At the DFT (r2SCAN) level, RbCsSiBrI₅ in No. 44 (under biaxial strain of +2.4% in the (001) plane, other dimensions fixed) shows an electron effective mass of 0.38 m_e.
According to DFT (r2SCAN), Ca2ZnO2Cl2 in I4/mmm (at 5 GPa) has a V/N of 15.4 Å3/atom.
According to DFT-PBEsol, PdCoSi₂ in No. 123 has a ΔEf of -0.41 eV atom⁻¹.
At the DFT-PBEsol level, Sc₃YSb₄ in No. 166 shows a V/N of 25.5 Å3/atom.